Si-C bond breaking by aqueous F⁻ etchant on SiC or SiCO (both represented by the SiF3-C(SiH3)3 cluster), plus 3 explicit H2O, etchant conc. 1 M, proceeding associatively by PBE0-D3(BJ)/SMD//B3LYP-D4 (remark: this method missed its lab check; no saddle was found, so a constrained structure stands in for it) → Gibbs energy of the third transition state relative to the separated reactants (Si-C breaks, 25 °C) 81.6 kJ/mol
the aqueous cleavage of the Si-N bond of Si(NH2)(OH)2-NHSiH3 (a cluster model of silicon nitride) by HF with HCl, 3 further explicit waters, etchant at 1 mol/L, its parts already together, associative path by LC-ωPBE-D3(BJ)/SMD//B3LYP-D4 (remark: this method missed its lab check; no saddle was found, so a constrained structure stands in for it) → Gibbs energy ΔG of the Si–N bond-breaking transition state TS3 at 25 °C referenced to infinitely separated reactants -54.8 kJ/mol
aqueous cleavage of the Si-Si bond of Si(OH)3-Si(OH)3 (a cluster model of silicon) by F⁻, plus 3 explicit H2O, etchant conc. 1 M, proceeding associatively by PBE0-D3(BJ)/SMD//B3LYP-D4 (remark: this method missed its lab check; in ωB97M-V/SMD it lies below a neighboring minimum, so is no barrier from that side) → Gibbs free energy change at 25 °C from the isolated reactants to the third transition state (transfer of hydrogen) 34.6 kJ/mol
the aqueous cleavage of the Ge-Si bond of GeH3-SiH3 (a cluster model of SiGe) by F⁻ with NH4⁺, 3 further explicit waters, etchant at 1 mol/L, its parts already together, direct path with no adduct by DLPNO-CCSD(T)/CBS//B3LYP-D4 plus ωB97M-V/SMD solvation (remark: this method missed its lab check; in ωB97M-V/SMD it lies below a neighboring minimum, so is no barrier from that side) → Gibbs free energy change at 25 °C from the isolated reactants to the third transition state (transfer of hydrogen) 175.4 kJ/mol
HF-mediated scission, with H3O⁺ present, of the Ge-Ge σ bond in Ge(OH)3-GeH3 in water (cluster model of germanium), 3 more waters included explicitly, 1 mol dm⁻³ etchant with its components already associated, proceeds associatively by r2SCAN-D4/SMD//B3LYP-D4 (remark: this method missed its lab check; in ωB97M-V/SMD it lies below a neighboring minimum, so is no barrier from that side) → Gibbs free energy change at 25 °C from the isolated reactants to the third transition state (transfer of hydrogen) 157.5 kJ/mol
Si–H bond cleavage in the silicon cluster model Si(SiH3)3-H by OH⁻ in aqueous solution, plus 2 explicit H2O, etchant conc. 1 M, proceeding associatively by ωB97M-V/C-PCM//B3LYP-D4 (remark: this method missed its lab check; in ωB97M-V/SMD it lies below a neighboring minimum, so is no barrier from that side) → Gibbs free energy change at 25 °C from the isolated reactants to the third transition state (transfer of hydrogen) 44.2 kJ/mol
Ti–O bond-breaking step in the wet etching of TiO2 (modeled by the Ti(OH)3-OTi(OH)3 cluster) by aqueous HO2⁻ with retention of the etchant's O–O bond, 3 extra explicit H2O, [etchant] = 1 M, incoming ligand coordinates to the metal first by ωB97M-V/SMD//B3LYP-D4 (remark: this method missed its lab check; in ωB97M-V/SMD it lies below a neighboring minimum, so is no barrier from that side; includes the metal's uptake of water; the metal may hold too few waters; forms with a further bridge, which can be much lower, were left out) → Gibbs free energy change at 25 °C from the isolated reactants to the third transition state (transfer of hydrogen) -49.8 kJ/mol